ZrSeTe (C2/m), nanosheet, 1L
functional: r²SCAN+D3(BJ)
IP: 5.13 eV

CuC₂NH₂Br, nanosheet
functional: r²SCAN+D3(BJ)-ATM
IP: 4.57 eV

ordered Zr₀.₅Ti₀.₅I₂, Ta-on-Zr substitution (Ta_Zr) in a sheet, 1 in every 6 substituted
functional: HISS
remark: doubtful
IP: 4.54 eV

BiAsS₃ (Pnma), (010) face, film 7.5 angstroms in thickness
functional: r2SCAN meta-GGA
IP: 5.45 eV

Hg₃STe₂ (Imm2), (100) face, film 4.5 angstroms in thickness
functional: DFT-LDA
IP: 5.29 eV

GaBiO₄ (Cmmm), (100) face, film 9.9 angstroms in thickness
functional: HSE12
IP: 7.96 eV

In2Ga2Se5Te (Cm), sheet, 1 layer
functional: r²SCAN+D3(BJ)
remark: doubtful
IP: 5.94 eV

YInSe₃ (P2₁/m), (100) face, film 13.9 angstroms in thickness
functional: DFT-LDA
IP: 5.83 eV

Ca₂HfO₄ (Pbam), (100) face, film 8.5 angstroms in thickness
functional: r²SCAN+SOC
IP: 5.81 eV

La₃NOS₂ (C2/m), (110) face, film 7.8 angstroms in thickness
functional: HSE06 hybrid DFT
IP: 4.38 eV

In₂F₃ (C2/m), (110) face, film 8.2 angstroms in thickness
functional: HSE06 hybrid DFT
IP: 5.65 eV

Pb₃SSe₂ (P2₁/m), (010) face, film 6.4 angstroms in thickness
functional: DFT (PBEsol)
IP: 4.52 eV

BaRhBiO₆ (P312), (112̄0) face, film 8.1 angstroms in thickness
functional: DFT-LDA
IP: 6.05 eV

LiPF₆ (Fm3̄m), (001) face, film 14.6 angstroms in thickness
functional: HSE06 hybrid DFT
IP: 11.48 eV

InGa₂P₂Sb (Imm2), (010) face, film 4.1 angstroms in thickness
functional: DFT-LDA
IP: 4.46 eV

ordered Rb₀.₅Li₀.₅Br (Immm), (100) face, film 10.7 angstroms in thickness
functional: optB88-vdW
IP: 6.05 eV

Zn₂ZrF₈ (C2/m), (001) face, film 8.5 angstroms in thickness
functional: DFT (PBEsol)
IP: 8.24 eV

Ca₂LaBiO₆ (R3̄), (112̄0) face, film 9.0 angstroms in thickness
functional: HISS+SOC
IP: 6.91 eV

ordered In₀.₄Al₀.₆Sb (Imm2), (100) face, film 8.9 angstroms in thickness
functional: SCAN+rVV10
IP: 4.97 eV

Cs₅CuSb₂ (R3̄m), (112̄0) face, film 6.3 angstroms in thickness
functional: HSE03
IP: 1.52 eV

AlB2P2As (I-4m2), (100) surface, 3.4 Å film
functional: SCAN
IP: 5.16 eV

TlGaSe₂ (I4/mcm), (100) face, film 8.0 angstroms in thickness
functional: DFT-LDA
IP: 6.04 eV

Li₂AgAsS₄ (I4̄2m), (100) face, film 13.9 angstroms in thickness
functional: GAM
IP: 5.95 eV

ordered Rb₀.₈K₀.₂I (I4/mmm), (110) face, film 14.5 angstroms in thickness
functional: N12
IP: 5.29 eV

SrSeO₄ (I4₁/a), (001) face, film 6.1 angstroms in thickness
functional: DFT (PBEsol)
IP: 7.18 eV

BaVF6 (R-3m), (11-20) surface, 11.1 Å film
functional: r²SCAN+rVV10
IP: 6.19 eV

Li2RaSnSe4 (I-42m), (100) surface, 7.1 Å film
functional: DFT (PBEsol)
IP: 5.96 eV

Sb₂SeTe₂ (P2₁/m), nanosheet, thickness of 3 layers
functional: HSE12s
IP: 5.12 eV

KBr₃ (P1̄), (010) face, film 12.3 angstroms in thickness
functional: mTASK
IP: 6.19 eV

ordered CdS₀.₆Te₀.₄ (R3m), (112̄0) face, film 8.6 angstroms in thickness
functional: HSE06 hybrid DFT
IP: 6.04 eV

ordered W₀.₇₅Mo₀.₂₅STe (Cm), nanosheet, 1L
functional: HISS
IP: 5.53 eV

Ga₃N₂P (P3m1), (112̄0) face, film 10.2 angstroms in thickness
functional: v2-sregTM
IP: 4.77 eV